DFT results

When an O atom (bonded to 3 Ga at 1.81 to 2.09 Å) in amorphous Ga-Zn-O with Ga:Zn = 5:1 (defect-free, quenched sample 6) is calculated with r2SCAN with semicore states (remark: such values missed their lab check; a learned potential made the glass), the quadrupole coupling C_Q of ¹⁷O is 4.02 MHz.

When an O atom (bonded to 3 In; 4.00 Å from the defect) at interstitial H (charge -1; as H on metal; nearest metals Ga at 1.7 Å, In at 1.9 Å, Ga at 3.1 Å, Ga at 3.2 Å and In at 3.2 Å) in amorphous In-Ga-O with In:Ga = 1:2 is calculated with LAK on r2SCAN geometries (remark: such values missed their lab check; a learned potential made the glass; usually not the lowest form at this charge; includes a lasting rearrangement of the glass), the quadrupole coupling C_Q of ¹⁷O is 3.01 MHz.

When an O atom (bonded to 2 Ga and 1 Zn; 3.37 Å from the defect) at interstitial H (charge -1; as H on metal; nearest metals Ga at 1.5 Å, Zn at 2.3 Å, Ga at 3.1 Å, Ga at 3.2 Å and Ga at 3.2 Å) in amorphous In-Ga-Zn oxide (In:Ga:Zn = 1:2:1) is calculated with r²SCAN (remark: such values missed their lab check; a learned potential made the glass; usually not the lowest form at this charge), the quadrupole coupling C_Q of ¹⁷O is -3.48 MHz and the field-gradient asymmetry η is 0.89.

We ran r²SCAN on an O atom (bonded to 2 Ga; 3.47 Å from the defect) at interstitial H (charge -1; as H on metal; nearest metals Ga at 1.5 Å, Ga at 2.2 Å, Ga at 2.7 Å, Ga at 2.8 Å and Ga at 2.9 Å) in Ga$_2$O$_3$ in the amorphous state (remark: such values missed their lab check; a learned potential made the glass; usually not the lowest form at this charge; the sign means little, as η is near 1) and found that its quadrupole coupling C_Q of ¹⁷O is -5.47 MHz and its field-gradient asymmetry η is 0.98.

We ran LAK on r2SCAN geometries on an O atom (bonded to 2 In and 2 Ga at 1.84 to 2.43 Å) in amorphous In-Ga oxide (In:Ga = 2:1) (defect-free, quenched sample 4) (remark: such values missed their lab check; a learned potential made the glass) and found that its quadrupole coupling C_Q of ¹⁷O is 2.78 MHz.

We ran HSE06 on r2SCAN geometries on an O atom (bonded to 1 In and 2 Ga; 3.83 Å from the defect) at an O vacancy (charge +2; the missing O was bonded to 1 In and 2 Ga; nearest metals Ga at 2.6 Å, In at 2.6 Å, Ga at 2.8 Å, Ga at 3.0 Å and Ga at 3.2 Å) in a-In–Ga–Zn–O with cation ratio In:Ga:Zn = 1:4:1 (remark: such values missed their lab check; a learned potential made the glass) and found that its quadrupole coupling C_Q of ¹⁷O is 6.12 MHz.

We ran LAK on r2SCAN geometries on an O atom (bonded to 3 Ga at 1.84 to 1.95 Å) in amorphous In-Ga-O with In:Ga = 1:5 (defect-free, quenched sample 8) (remark: such values missed their lab check; a learned potential made the glass) and found that its quadrupole coupling C_Q of ¹⁷O is 5.31 MHz.

We ran LAK on r2SCAN geometries on an O atom (bonded to 2 In and 1 Zn; 3.44 Å from the defect) at interstitial H (charge -1; as a hydroxyl; nearest metals Zn at 2.2 Å, In at 2.4 Å, In at 2.5 Å, In at 2.7 Å and In at 3.1 Å) in amorphous In-Zn-O with In:Zn = 5:1 (remark: such values missed their lab check; a learned potential made the glass; the structure isn't a minimum in HSE06; it may ionize in a larger cell; metals trap two of the electrons, and in HSE06 such forms are almost never as stable as charge +1; includes a lasting rearrangement of the glass) and found that its quadrupole coupling C_Q of ¹⁷O is 5.04 MHz.

When an O atom (bonded to 3 In; 3.84 Å from the defect) at an O vacancy with one H 3.2 Å away (charge -1; as H on metal; the missing O was bonded to 4 In; the metals nearest to the vacant site are In at 1.8 Å, In at 1.8 Å, In at 2.4 Å, In at 3.8 Å and In at 3.8 Å) in amorphous In-Ga oxide (In:Ga = 3:1) is calculated with HSE06 on r2SCAN geometries (remark: such values missed their lab check; a learned potential made the glass; metals trap two of the electrons, and in HSE06 such forms are almost never as stable as charge +1), the quadrupole coupling C_Q of ¹⁷O is 4.82 MHz.

When an O atom (bonded to 3 In and 1 Zn; 3.72 Å from the defect) at an O vacancy (charge +2; the missing O was bonded to 3 In and 1 Zn; nearest metals Zn at 2.1 Å, In at 2.4 Å, In at 2.5 Å, In at 3.0 Å and Zn at 3.7 Å) in amorphous In-Zn-O with In:Zn = 2:1 is calculated with r²SCAN (remark: such values missed their lab check; a learned potential made the glass; includes a lasting rearrangement of the glass), the quadrupole coupling C_Q of ¹⁷O is 4.55 MHz and the field-gradient asymmetry η is 0.41.

We ran r2SCAN with semicore states on an O atom (bonded to 2 Ga and 1 Zn at 1.83 to 1.95 Å) (the higher in coupling of 2 such) in amorphous Ga-Zn oxide (Ga:Zn = 1:1) (defect-free, quenched sample 3) (remark: such values missed their lab check; a learned potential made the glass) and found that its quadrupole coupling C_Q of ¹⁷O is 5.12 MHz.

When an O atom (neighbours Zn at 2.03 Å (which has 4 O), Zn at 2.14 Å (4 O), In at 2.16 Å (5 O), In at 2.18 Å (6 O); 2.6 Å from the defect) at an O vacancy holding one H (charge -1; as H on metal; the missing O was bonded to 3 In and 1 Zn; nearest metals In at 2.1 Å, In at 2.1 Å, In at 2.4 Å, Zn at 2.4 Å and Zn at 3.0 Å) in InGaZnO$_4$ in the amorphous state is calculated with LAK on r2SCAN geometries (remark: such values missed their lab check; a learned potential made the glass; it may ionize in a larger cell; metals trap two of the electrons, and in HSE06 such forms are almost never as stable as charge +1), the quadrupole coupling C_Q of ¹⁷O is -3.12 MHz and the field-gradient asymmetry η is 0.70.

When an O atom (bonded to 2 In and 2 Ga at 1.90 to 2.27 Å) in a-In–Ga–Zn–O with cation ratio In:Ga:Zn = 3:2:1 (defect-free, quenched sample 3) is calculated with LAK on r2SCAN geometries (remark: such values missed their lab check; a learned potential made the glass; the sign means little, as η is near 1), the quadrupole coupling C_Q of ¹⁷O is 3.08 MHz.

We ran LAK on r2SCAN geometries on an O atom (bonded to 4 Zn; 2.93 Å from the defect) at interstitial H (charge -1; as a hydroxyl; nearest metals Zn at 2.3 Å, Zn at 2.3 Å, Ga at 2.4 Å, Zn at 2.4 Å and Zn at 2.6 Å) in amorphous Ga-Zn-O with Ga:Zn = 1:5 (remark: such values missed their lab check; a learned potential made the glass; it may ionize in a larger cell; metals trap two of the electrons, and in HSE06 such forms are almost never as stable as charge +1) and found that its quadrupole coupling C_Q of ¹⁷O is 1.64 MHz.

We ran r2SCAN with semicore states on an O atom (bonded to 3 In and 1 Zn at 2.13 to 2.28 Å) in amorphous In-Zn-O with In:Zn = 1:3 (defect-free, quenched sample 5) (remark: such values missed their lab check; a learned potential made the glass) and found that its quadrupole coupling C_Q of ¹⁷O is -2.80 MHz.

We ran LAK on r2SCAN geometries on an O atom (bonded to 2 In and 1 Zn; 3.75 Å from the defect) at an O vacancy holding two H (charge 0; as two H on metals; the missing O was bonded to 2 In and 2 Zn; nearest metals In at 2.2 Å, In at 2.2 Å, Zn at 2.4 Å, Zn at 3.1 Å and Zn at 3.1 Å) in a-In–Ga–Zn–O with cation ratio In:Ga:Zn = 2:1:3 (remark: such values missed their lab check; a learned potential made the glass) and found that its quadrupole coupling C_Q of ¹⁷O is 4.48 MHz.

When an O atom (bonded to 2 In and 1 Ga; to 1 In, 1 Ga and 1 Zn without the defect; 3.46 Å from the defect) at interstitial H (charge +1; as a hydroxyl; nearest metals Zn at 2.5 Å, Ga at 2.6 Å, In at 2.6 Å, In at 2.7 Å and In at 2.7 Å) in a-In–Ga–Zn–O with cation ratio In:Ga:Zn = 2:3:1 is calculated with r²SCAN (remark: such values missed their lab check; a learned potential made the glass), the quadrupole coupling C_Q of ¹⁷O is 3.17 MHz and the field-gradient asymmetry η is 0.76.

We ran r²SCAN on an O atom (bonded to 2 Ga and 2 Zn; 3.68 Å from the defect) at interstitial H (charge -1; as a hydroxyl; nearest metals Ga at 2.3 Å, Zn at 2.4 Å, Ga at 2.5 Å, Ga at 2.5 Å and Zn at 2.7 Å) in amorphous Ga-Zn oxide (Ga:Zn = 2:1) (remark: such values missed their lab check; a learned potential made the glass; metals trap two of the electrons; includes a lasting rearrangement of the glass) and found that its quadrupole coupling C_Q of ¹⁷O is 2.96 MHz and its field-gradient asymmetry η is 0.71.

When an O atom (bonded to 1 Ga and 3 Zn; 3.95 Å from the defect) at interstitial H (charge +1; as a hydroxyl; nearest metals Zn at 2.2 Å, Ga at 2.5 Å, Zn at 2.5 Å, Zn at 2.9 Å and Ga at 3.0 Å) in amorphous Ga-Zn-O with Ga:Zn = 1:2 is calculated with r²SCAN (remark: such values missed their lab check; a learned potential made the glass), the quadrupole coupling C_Q of ¹⁷O is -3.59 MHz and the field-gradient asymmetry η is 0.23.

When an O atom (bonded to 2 In and 2 Zn at 1.97 to 2.22 Å) in amorphous In-Zn-O with In:Zn = 1:5 (defect-free, quenched sample 3) is calculated with LAK on r2SCAN geometries (remark: such values missed their lab check; a learned potential made the glass), the quadrupole coupling C_Q of ¹⁷O is 3.01 MHz.

We ran r2SCAN with semicore states on an O atom (bonded to 3 In and 1 Zn at 2.03 to 2.24 Å) in a-In–Ga–Zn–O with cation ratio In:Ga:Zn = 3:1:1 (defect-free, quenched sample 7) (remark: such values missed their lab check; a learned potential made the glass) and found that its quadrupole coupling C_Q of ¹⁷O is 2.21 MHz.